At the r2SCAN+rVV10 level, Pb6GeO8 [F-43m] shows a magnetic moment per atom of 0.00 Bohr magnetons per atom.
At the r2SCAN+U level, CoHF3 [P2_1/c, No. 14] shows a magnetic moment per atom of 0.00 Bohr magnetons per atom.